Computed values

| compound | space group | case | theory | remark | result |
|---|---|---|---|---|---|
| aqueous-phase hydrolysis of the Si-O linkage by H3O⁺ in the SiF3-OSiH3 cluster representing SiO2 | - | no further explicit solvent waters, etchant at 1 M, associative pathway | ωB97M-V/SMD//B3LYP-D4 | this method missed its lab check; a structure keeps a stray imaginary mode; with so few waters the separated reactants lie too high, so the etchant seems too reactive | electronic energy of the reactant complex relative to the separated reactants -8.4 kJ/mol |
| amorphous indium aluminum zinc oxide (In:Al:Zn = 3:1:2 in atomic ratio) with interstitial hydrogen | - | - | r2SCAN | a learned potential made the glass; not checked against measurements; in r2SCAN it would probably ionise first at some sites | standard deviation over sites of the lowest single-hop barrier (charge -1, H moves among the metals) 0.39 eV |
| I-substituted In2O3 (Ia-3, 2.08% of O atoms replaced, dopant density 9.5×10²⁰ cm⁻³) | - | regularly spaced neutral dopants, constrained to the pristine r2SCAN cell, no SO coupling | LAK on r2SCAN geometries | not checked against measurements | calculated mean energy of the lowest impurity band in the gap (above the valence band edge) 0.15 eV; calculated bottom of the lowest impurity band in the gap (above the valence band edge) 0.10 eV; calculated top of the lowest impurity band in the gap (above the valence band edge) 0.18 eV; filling of the lowest impurity band in the gap 100 %; share on I of the lowest impurity band in the gap 20 %; share on I's neighbors of the lowest impurity band in the gap 4 % |
| elementary step SiHN(CH2CH(CH3)(O))(CH3)2* → SiH* + dmap* over Ni(111) | - | dmap: 1-dimethylamino-2-propoxide | harmonic transition-state theory on RPBE//rev-vdW-DF2 | - | log10 of the forward rate constant in s⁻¹ (200 °C) 12.3; log10 of the forward rate constant in s⁻¹ (300 °C) 12.5; log10 of the forward rate constant in s⁻¹ (400 °C) 12.6; log10 of the backward rate constant in s⁻¹ (300 °C, per site at unit coverages) 10.6 |
| cubic AlGa7As8 | F-43m | tungsten interstitial, ordered alloy | r2SCAN | - | distance from the W atom to its nearest neighbour, Ga (charge +2) 2.54 Å; distance from the W atom to its nearest neighbour, Ga (charge +1) 2.53 Å; distance from the W atom to its nearest neighbour, Ga (charge 0) 2.53 Å |
| cubic TiN | Fm-3m | open ledge along [11-2] on the (111) surface terminated by the Ti layer, single-layer height, without reconstruction | r2SCAN+rVV10 on rescaled PBEsol geometries | this method missed its lab check; run without spin, though a magnetic state lies lower; the unreconstructed terrace may be unstable against steps; a single point with large forces left, so relaxing it would change the energy | step formation energy per length (extrapolated to an isolated step from terraces 4.5 to 13.4 Å wide) -224.8 meV/Å |
| Si2Cl6* → SiCl2SiCl3* + Cl* on CoSi(100) (Co/Si-terminated) with 2.6 nm⁻² of preadsorbed N,N'-dimethylacetamidinate | - | 1.56 nm² cell, Me-amd: N,N'-dimethylacetamidinate | RPBE//rev-vdW-DF2 | the saddle has no imaginary mode on a rigid slab | energy of the transition state relative to the gas-phase reactant 2.20 eV |
| hexagonal AlTa2C | P63/mmc | germanium substituting for aluminum | optB86b-vdW on r2SCAN geometries | not checked against measurements | solution energy (against bulk Ge and bulk Al) 0.25 eV |
| rock-salt ZnO co-doped with 8.33 at.% Na and 8.33 at.% In (cation basis) | - | σ = 0, single SQS configuration, Zn40Na4In4O48 | r2SCAN+rVV10 | - | volume per cation site 19.98 Å³ |
| bare RuAl(110) | - | C atom (bonded to H, 2 C and Ru, and to Ru of the surface) of intact adsorbed (2,4-dimethylpentadienyl)(ethylcyclopentadienyl)ruthenium, coverage 1.00 per nm² | RPBE ΔSCF on r2SCAN+rVV10 geometries | its lab check passed, but had no case like this; partly dissociated, with a bond stretched by over 18% | core-level C 1s binding energy (from the Fermi level, calibrated to one measured line) 284.86 eV |
| transition state of the first step in aqueous-phase Si-N cleavage of the SiCN model compound SiF3-NHSi(CH3)3 by F⁻ | - | 3 further explicit waters, etchant at 1 mol/L, associative path; at this point: Si-F forms | B3LYP-D4/C-PCM | - | Si-N distance (bond to the leaving group) 1.654 Å; magnitude of the imaginary frequency 38 cm-1; Si-F distance (forming bond) 3.129 Å; angle between the forming bond and the bond to the leaving group 65 degrees |
| amorphous In-Ga oxide (In:Ga = 1:2) | - | O atom (bonded to 1 In and 2 Ga; 3.41 Å from the defect) at interstitial H (charge -1; as a hydroxyl; nearest metals Ga at 2.4 Å, Ga at 2.6 Å, In at 2.6 Å, Ga at 2.7 Å and In at 3.0 Å) | LAK on r2SCAN geometries | such values missed their lab check; a learned potential made the glass; metals trap two of the electrons, and in HSE06 such forms are almost never as stable as charge +1 | quadrupole coupling C_Q of ¹⁷O 2.19 MHz |
| 3C-SiC | F-43m | nitrogen interstitial, μ_tot(q = +2) = 1 μB, μ_tot(q = +1) = 0 μB | HISS | the spin is unsure | mass-weighted displacement ΔQ between the charge states (+2/+1) 0.93 amu^½ Å; largest displacement of an atom between the charge states (+2/+1) 0.10 Å |
| HI adsorbate on Ru(0001) with an existing adlayer of 1.9 C5H4Me per nm² | - | slab area 1.59 × 10⁻¹⁴ cm² per cell | optB88-vdW//rev-vdW-DF2 | the same calculation in rev-vdW-DF2 missed its lab check on clean surfaces | adsorption energy (negative if bound) -0.76 eV |
| amorphous indium-gallium oxide (1:1 In:Ga) | - | O atom (bonded to 2 In and 1 Ga; to 3 In and 1 Ga without the defect; 2.87 Å from the defect) at an O vacancy with one H 3.3 Å away (charge -1; as H on metal; the missing O was bonded to 1 In and 2 Ga; the metals nearest to the vacant site are In at 1.5 Å, Ga at 1.7 Å, Ga at 2.7 Å, Ga at 3.5 Å and In at 3.7 Å) | r2SCAN | such values missed their lab check; a learned potential made the glass; metals trap two of the electrons, and in HSE06 such forms are almost never as stable as charge +1 | quadrupole coupling C_Q of ¹⁷O 4.21 MHz; field-gradient asymmetry η 0.67 |
| dissociation of adsorbed SiF2N(CH3)2 into SiFN(CH3)2* and F* on Si-terminated Mo5Si3(110) | - | - | harmonic transition-state theory on r2SCAN+rVV10//rev-vdW-DF2 | the same calculation in rev-vdW-DF2 missed its lab check on barriers | log10 of the forward rate constant in s⁻¹ (200 °C) 4.4; log10 of the forward rate constant in s⁻¹ (300 °C) 6.2; log10 of the forward rate constant in s⁻¹ (400 °C) 7.4; log10 of the backward rate constant in s⁻¹ (300 °C, per site at unit coverages) 8.8 |
| aniline adsorbed on amorphous Si3N4 with 4.3 F and 4.3 NH per nm² | - | coverage 0.86 per nm², intact | r2SCAN+rVV10 | not checked against measurements; one small patch, and a learned potential made the glass; the surface is metastable, as it has a lower form | adsorption energy (negative if bound) -0.91 eV |
| low-k organosilicate glass (SiCOH) with a 1:1 CH3:Si ratio (Si22C22O33H66 supercell) | - | reaction Si-O + H2S → Si-SH + H-O of one molecule with one Si-O bond, at one 1.65 Å bond picked for a low product, with the attacked Si bonded to 3 O and 1 C, and the leaving O to 2 Si at an angle of 128° to the bond, with the molecule beside it, before it reacts | r2SCAN+rVV10 | the glass is a bond-switching model | distance from the attacked Si to the leaving O 1.65 Å; distance from the attacked Si to the molecule's S 4.46 Å; distance from the molecule's S to the transferred H 1.34 Å; distance from the leaving O to the transferred H 2.78 Å |
| hydroxylated alpha-Al2O3 (1-102) carrying 4.1 × 10¹⁴ terminal and 4.1 × 10¹⁴ bridging OH per cm² | - | band of the O-H stretch of hydrogen-bonded OH bonded to three Al (3 modes per cell) at the reacting site before the step O-H* + SiMe3(NMe2) → O-SiMe3* + HNMe2, computational cell 1.2 nm² in area | rev-vdW-DF2 | such values missed their lab check in r2SCAN+rVV10 | harmonic wavenumber (intensity-weighted mean) 2674 cm-1 |
| silicon (100)-(2×1) surface with one OH group and one hydrogen atom per dimer and the groups lined up on one side of the row | - | band of the Si-O stretch of O bonded to Mo and Si (mixed with the Mo-O stretch of O bonded to Mo and Si; one mode per cell) at the reacting site after the step O-H* + MoO2Cl2 → O-MoO2Cl* + HCl, computational cell 1.2 nm² in area | rev-vdW-DF2 | the product may have lower forms | harmonic wavenumber 841 cm-1 |
| amorphous In-Ga-Zn oxide (In:Ga:Zn = 1:2:1) | - | Zn atom (bonded to 4 O; 3.54 Å from the defect) at interstitial H (charge -1; as a hydroxyl; nearest metals In at 2.6 Å, In at 2.6 Å, Ga at 2.7 Å, Ga at 2.8 Å and Ga at 3.0 Å) | LAK on r2SCAN geometries | such values missed their lab check; a learned potential made the glass; metals trap two of the electrons, and in HSE06 such forms are almost never as stable as charge +1; includes a lasting rearrangement of the glass | quadrupole coupling C_Q of ⁶⁷Zn 11.0 MHz |
| polar orthorhombic (Pca21) HfO2 with Ba on 3.12% of the cation sites and Ta on 6.25% of the cation sites | - | stress-free, one quasi-random Hf29Ta2BaO64 cell, single domain, axis 1 the long one and 3 along the polarization as counted from fluorite | PBEsol | not checked against measurements | piezoelectric constant d33 -2.2 pm/V; piezoelectric constant d31 -3.6 pm/V; piezoelectric constant d32 -1.7 pm/V; piezoelectric constant d15 -2.3 pm/V; piezoelectric constant d24 8.9 pm/V; piezoelectric constant d33,f of a clamped film (along c) -3.97 pm/V |
| adsorbate-free Al(111) surface | - | ordered monolayer of the sulfonic acid C8H18O3S (R-SO3H → RSO3* + ½ H2, R = octyl), grafting density 3.63 molecules/nm², 1 per simulation cell | BEEF-vdW on rev-vdW-DF2 geometries | not checked against measurements; a thicker slab binds a little more weakly | reaction energy per molecule (from the uncoated surface and the gas, negative if favourable) -2.59 eV |
| gaseous BMe3(PMe3) | - | name: trimethyl(trimethylphosphine)boron | binary-encounter-Bethe (BEB) theory on Hartree-Fock orbitals with an ωB97M-V threshold | not checked against measurements | electron-impact ionization rate coefficient (Maxwellian electrons, kT = 2 eV) 5.3e-16 m³/s; electron-impact ionization rate coefficient (Maxwellian electrons, kT = 3 eV) 4.3e-15 m³/s; electron-impact ionization rate coefficient (Maxwellian electrons, kT = 5 eV) 2.9e-14 m³/s; electron-impact ionization rate coefficient (Maxwellian electrons, kT = 10 eV) 1.6e-13 m³/s |